Calculated properties

Crystal  Space group  Functional  net magnetic moment μ [μB/atom]
tetragonal NaNpMo2O8  No. 82  r2SCAN+U  0.33